Computed values

SrMg$_{9}$Ga$_{3}$ [C2/m, monoclinic], (001) facet, outermost layer half a layer of MgGa, subsurface 2 Mg
functional: r²SCAN
work function φ: 3.8 eV

Sr$_{2}$Al$_{6}$O$_{11}$ [Pnnm, orthorhombic], H$_{\mathrm{i}}$ defect, in the growth regime where the defect forms most readily
functional: r2SCAN with HSE06 band edges
defect formation energy E^f for a mid-gap Fermi level: 1.53 eV

LaZn$_{2}$AlGe [P4/nmm, tetragonal], (100) facet, outermost layer LaZn$_{2}$AlGe, subsurface LaZn$_{2}$AlGe
functional: r²SCAN
work function φ: 4.0 eV

pseudowollastonite-type BaGeO3 [C2/c], K on Ba's site, site 4c at 0.25 0.25 0, in the growth that favours it most
functional: r2SCAN with HSE06 band edges
remark: further charges may be stable
defect formation energy E^f for a mid-gap Fermi level: 0.58 eV

Zn3(AsO4)2 [P21/c], F on O's site, site 4e at 0.28 0.64 0.47, in the growth that favours it most
functional: r2SCAN with HSE06 band edges
defect formation energy E^f for a mid-gap Fermi level: 0.59 eV

Ni$_{4}$Ge$_{3}$Si [Pm, monoclinic], (100) facet, outermost layer half a layer of Ge, subsurface Ge and 2 Ni
functional: r²SCAN
work function φ: 4.8 eV

HfZrO4 [P4/nbm], (211) surface, ending in O (out of HfZrO2) over half a plane of O, half a plane of O, HfZrO (out of HfZrO2) and HfZrO2, from the bulk band edges
functional: HSE06
EA: 3.6 eV

PdS$_{2}$O$_{7}$ [P2$_{1}$/c, monoclinic], (001) facet, outermost layer O (out of SO$_{3}$), subsurface SO$_{2}$ (out of SO$_{3}$) and O, from the bulk band edges
functional: r²SCAN
VBM depth below vacuum: 8.1 eV